Computed values

Rb₂In₂As₂O in P6₃/mmc
functional: r2SCAN+rVV10
bulk elastic modulus: 37 GPa

double perovskite Ca2FeWO6 in P21/c
functional: r2SCAN+U
maximum magnetic moment on an individual atom: 3.44 μ_B
saturation magnetisation μ_0M_s: 0.00 T
FM stabilisation energy against the most favourable competing order: -7 meV per magnetic atom